Simulation summary

At the DFT-r2SCAN level, Ti4MnFe intermetallic (P4/mmm) shows a manganese site moment of -0.35 Bohr magnetons and an iron site moment of -1.64 Bohr magnetons.
According to DFT-r2SCAN, NbV5W6 intermetallic (Immm) has an EFG tensor eigenvalue Vzz for Nb of -0.95 ×10²¹ V/m², an EFG asymmetry parameter η at the Nb site of 0.80, an abs(CQ) for Nb of 7.36 MHz and a highest zero-field quadrupole resonance frequency of the Nb nuclei of 1.16 MHz.
According to DFT-r2SCAN, Sc4Ru3Cu intermetallic (P4/mmm) has an atomic volume of 16 A^3/atom.
At the DFT-r2SCAN level, Hf2TiPd intermetallic (P4/mmm) shows a ⟨V_Bader⟩(Hf) of 18.8 Å3, a ⟨V_Bader⟩(Ti) of 14.7 Å3 and a ⟨V_Bader⟩(Pd) of 23.2 Å3.
At the r2SCAN+U level, magnesium nickel aluminum oxide (Mg30NiAlO32) (P4/mmm) shows a me* of 0.38 m0.
According to r2SCAN+rVV10 shifted to the HSE06 gap, Na3SmTm2Se6 (C2/m) has a refractive index at 589 nm normal to the ab plane of 2.40, a refractive index n along [010] at λ = 589 nm of 2.58 and a refractive index along the a axis at 589 nm of 2.58.
According to DFT-r2SCAN, Ti5Fe4Zn intermetallic (P4/mmm) has a net spin moment of 0.0 Bohr magnetons per atom.
According to DFT-r2SCAN, sodium aluminum hydride (NaAlH3) (Imm2) has a convex hull distance ΔE_hull of 55 meV atom⁻¹, an E_coh of 2.50 eV atom⁻¹ and a ρ_calc of 1.22 g/cm^3.